Task: estimate the HSE06 hybrid DFT result for AgTaO3 (space group Pm-3m).
Answer: bulk modulus K 227 GPa

Task: estimate the GW (G0W0@r2SCAN) result for BaPtO3 (space group P6322).
Answer: calculated E$_g$ (direct) 4.074 eV